Simulation summary

compound  space group  functional  density [g/cm³]  mean distance to the nearest neighbour [Å]  lattice constant a [Å]  lattice constant b [Å]  lattice constant c [Å]  β of the conventional cell [°]
UZr2O6  C2/m  PBEsol  6.814  2.050  10.68  3.881  7.039  120.3